Simulation summary

Q: What does GGA-PBEsol give for K2La2SiC3O12 (space group Pm, monoclinic)?
A: The formation energy is -2.29 eV per atom.

Task: estimate the r²SCAN result for a 2D sheet of NbW3Te3SSe4.
Answer: formation energy -0.51 eV per atom